Q: What does r²SCAN+rVV10 give for NaAgGeBr4 (Imma)?
A: The electron density of states mass is 0.91 m_e, the effective density of conduction states at 300 K is 2.2e+19 per cm³, the distance to the next conduction band is 0.74 eV, the hole mass is 1.7 m_e, the hole density of states mass is 2.2 m_e and the effective density of valence states at 300 K is 8e+19 per cm³.

Q: What does DFT-r2SCAN give for Sr3AgF7 (Cmcm)?
A: The electron density of states mass is 0.69 m_e, the effective density of conduction states at 300 K is 1.4e+19 per cm³, the distance to the next conduction band is 1.59 eV, the hole mass is 6.0 m_e, the hole density of states mass is 14 m_e and the effective density of valence states at 300 K is 1.2e+21 per cm³.

Task: estimate the r²SCAN+rVV10 result for Ba2CdS2I2 (I4/mmm).
Answer: electron density of states mass 0.36 m_e, effective density of conduction states at 300 K 5.4e+18 per cm³, distance to the next conduction band 1.39 eV, hole mass 0.36 m_e, hole density of states mass 1.1 m_e and effective density of valence states at 300 K 2.9e+19 per cm³

Task: estimate the DFT-r2SCAN result for K2NbO3F (I4mm).
Answer: electron density of states mass 1.5 m_e, effective density of conduction states at 300 K 4.8e+19 per cm³, distance to the next conduction band 1.71 eV, hole mass 1.7 m_e, hole density of states mass 3.6 m_e and effective density of valence states at 300 K 1.7e+20 per cm³

Q: What does r²SCAN+rVV10 give for HgCd2Te2Se (Cmc21)?
A: The electron density of states mass is 0.061 m_e, the effective density of conduction states at 300 K is 3.8e+17 per cm³, the distance to the next conduction band is 1.07 eV, the hole mass is 0.79 m_e, the hole density of states mass is 0.93 m_e and the effective density of valence states at 300 K is 2.3e+19 per cm³.

Q: What does r²SCAN+rVV10 give for C6H4Br2S3 (P21/c)?
A: The electron density of states mass is 6.5 m_e, the effective density of conduction states at 300 K is 4.2e+20 per cm³, the distance to the next conduction band is 0.00 eV, the hole mass is 3.0 m_e, the hole density of states mass is 5.4 m_e and the effective density of valence states at 300 K is 3.1e+20 per cm³.

Q: What does r²SCAN+rVV10 give for K2PdTeS (Imm2)?
A: The electron density of states mass is 2.4 m_e, the effective density of conduction states at 300 K is 9.5e+19 per cm³, the distance to the next conduction band is 2.61 eV, the hole mass is 1.4 m_e, the hole density of states mass is 9.0 m_e and the effective density of valence states at 300 K is 6.8e+20 per cm³.

Q: What does r²SCAN+rVV10 give for Rb2CuAuBr2Cl4 (I4/mmm)?
A: The electron density of states mass is 1.8 m_e, the effective density of conduction states at 300 K is 5.8e+19 per cm³, the distance to the next conduction band is 3.20 eV, the hole mass is 0.34 m_e, the hole density of states mass is 1.1 m_e and the effective density of valence states at 300 K is 2.8e+19 per cm³.

Q: What does r²SCAN+U give for KSrUBr6 (P-31c)?
A: The electron density of states mass is 8.9 m_e, the effective density of conduction states at 300 K is 6.6e+20 per cm³, the distance to the next conduction band of its spin is 0.00 eV, the distance to the conduction bottom of the other spin is 0.40 eV, the hole density of states mass is 33 m_e and the effective density of valence states at 300 K is 4.8e+21 per cm³.

Task: estimate the DFT-r2SCAN result for AgVF6 (R-3m).
Answer: electron density of states mass 19 m_e, effective density of conduction states at 300 K 2e+21 per cm³, distance to the next conduction band 0.00 eV, hole mass 6.4 m_e, hole density of states mass 22 m_e and effective density of valence states at 300 K 2.6e+21 per cm³

Task: estimate the DFT-r2SCAN result for LiNd4AuO8 (Cmmm).
Answer: electron density of states mass 3.2 m_e, effective density of conduction states at 300 K 1.5e+20 per cm³, distance to the next conduction band 2.77 eV, hole mass 2.9 m_e, hole density of states mass 5.3 m_e and effective density of valence states at 300 K 3.1e+20 per cm³

Task: estimate the r²SCAN+rVV10 result for C16H12N4S2 (P-1).
Answer: electron density of states mass 2.6 m_e, effective density of conduction states at 300 K 1e+20 per cm³, distance to the next conduction band 0.10 eV, hole mass 19 m_e, hole density of states mass 13 m_e and effective density of valence states at 300 K 1.2e+21 per cm³

Q: What does r²SCAN+rVV10 give for Cs2NaNbI6 (Fm-3m)?
A: The electron density of states mass is 3.8 m_e, the effective density of conduction states at 300 K is 1.9e+20 per cm³, the distance to the next conduction band of its spin is 0.74 eV, the hole mass is 4.6 m_e, the hole density of states mass is 3.9 m_e and the effective density of valence states at 300 K is 1.9e+20 per cm³.

Q: What does r²SCAN+U give for CaZnCoF6 (P-31c)?
A: The electron density of states mass is 12 m_e, the effective density of conduction states at 300 K is 1e+21 per cm³, the distance to the next conduction band of its spin is 0.00 eV, the distance to the conduction bottom of the other spin is 0.30 eV, the hole density of states mass is 28 m_e and the effective density of valence states at 300 K is 3.7e+21 per cm³.

Q: What does DFT-r2SCAN give for Sr3Lu2O5Br2 (I4/mmm)?
A: The electron density of states mass is 0.42 m_e, the effective density of conduction states at 300 K is 6.8e+18 per cm³, the distance to the next conduction band is 0.39 eV, the hole mass is 1.7 m_e, the hole density of states mass is 4.5 m_e and the effective density of valence states at 300 K is 2.4e+20 per cm³.

Q: What does DFT-r2SCAN give for NaCuPaSe3 (Cmcm)?
A: The electron density of states mass is 8.2 m_e, the effective density of conduction states at 300 K is 5.8e+20 per cm³, the distance to the next conduction band of its spin is 0.00 eV, the hole density of states mass is 24 m_e, the effective density of valence states at 300 K is 3e+21 per cm³ and the distance to the next valence band of its spin is 0.00 eV.

Task: estimate the DFT-r2SCAN result for AcSb5O12 (R-3m).
Answer: electron density of states mass 3.6 m_e, effective density of conduction states at 300 K 1.7e+20 per cm³, distance to the next conduction band 0.96 eV, hole mass 2.5 m_e, hole density of states mass 9.2 m_e and effective density of valence states at 300 K 7e+20 per cm³

Q: What does r²SCAN+U give for NiAs2O4 (P42/mbc)?
A: The electron density of states mass is 1.1 m_e, the effective density of conduction states at 300 K is 2.8e+19 per cm³, the distance to the next conduction band of its spin is 0.07 eV, the hole mass is 1.8 m_e, the hole density of states mass is 2.1 m_e and the effective density of valence states at 300 K is 7.6e+19 per cm³.

Q: What does r²SCAN+rVV10 give for CsTl2VSe4 (I-42m)?
A: The electron density of states mass is 5.5 m_e, the effective density of conduction states at 300 K is 3.3e+20 per cm³, the distance to the next conduction band is 0.00 eV, the hole mass is 1.0 m_e, the hole density of states mass is 2.2 m_e and the effective density of valence states at 300 K is 8e+19 per cm³.

Q: What does r²SCAN+rVV10 give for MgHgSe2 (I-42d)?
A: The electron density of states mass is 0.14 m_e, the effective density of conduction states at 300 K is 1.3e+18 per cm³, the distance to the next conduction band is 1.93 eV, the hole mass is 1.0 m_e, the hole density of states mass is 1.7 m_e and the effective density of valence states at 300 K is 5.6e+19 per cm³.

Task: estimate the r²SCAN+U result for CaLaMnSnO6 (P1).
Answer: electron density of states mass 1.8 m_e, effective density of conduction states at 300 K 5.8e+19 per cm³, distance to the next conduction band of its spin 0.61 eV, distance to the conduction bottom of the other spin 1.53 eV, hole mass 1.2 m_e and hole density of states mass 0.92 m_e

Task: estimate the DFT-r2SCAN result for KBa2RhH8 (P-3m1).
Answer: electron density of states mass 4.0 m_e, effective density of conduction states at 300 K 2e+20 per cm³, distance to the next conduction band 1.01 eV, hole mass 0.60 m_e, hole density of states mass 0.57 m_e and effective density of valence states at 300 K 1.1e+19 per cm³

Task: estimate the r²SCAN+rVV10 result for C15H14BrMnN2O3S (P-1).
Answer: electron density of states mass 8.8 m_e, effective density of conduction states at 300 K 6.5e+20 per cm³, distance to the next conduction band 0.09 eV, hole mass 44 m_e, hole density of states mass 11 m_e and effective density of valence states at 300 K 8.7e+20 per cm³

Task: estimate the DFT-r2SCAN result for NaYZn2F8 (I422).
Answer: electron density of states mass 0.59 m_e, effective density of conduction states at 300 K 1.1e+19 per cm³, distance to the next conduction band 2.37 eV, hole mass 3.6 m_e, hole density of states mass 11 m_e and effective density of valence states at 300 K 9.1e+20 per cm³